Computed values

With LDA (VWN), we obtain for CuAu-I-type MnPd (-2.25% strain along [110], no Poisson relaxation) a DOS within ~0.4 eV of E_F of 0.603 states/eV per atom and a largest on-site spin moment of 3.760 μB. In the lab, unstrained MnPd (CuAuI type, P4/mmm) shows an ordered moment of 4.4 μB (for Mn, 298 K, neutron diffraction).
Calculations on TiNi₂Al₃ in #123 with DFT (LDA) yield a DOS within ~0.4 eV of E_F of 0.573 states/eV per atom.
Calculations on Ti₃Sn₂S₅Se₅ in #156 (at 6 gigapascals) with rVV10 yield a DOS within ~0.4 eV of E_F of 0.315 states/eV per atom.
With DFT (LDA), we obtain for Ta₃AlC₂ MAX phase a DOS within ~0.4 eV of E_F of 0.198 states/eV per atom.